Task: estimate the r²SCAN+U+rVV10 result for tetragonal BeCoI4 (I-4, #82).
Answer: shortest Be–I bond length 2.42 Å and shortest Co–I bond length 2.61 Å

Task: estimate the DFT (r2SCAN) result for hexagonal NiPSr (P6_3/mmc, #194).
Answer: shortest Ni–P bond length 2.25 Å and shortest Sr–Ni bond length 3.19 Å

Task: estimate the DFT (r2SCAN) result for orthorhombic LaN3W (Amm2, #38).
Answer: shortest W–N bond length 1.80 Å and shortest La–N bond length 2.47 Å

Q: What does DFT (r2SCAN) give for Cr2IrPt (Pmm2)?
A: The shortest Cr–Ir bond length is 2.67 Å and the shortest Cr–Pt bond length is 2.67 Å.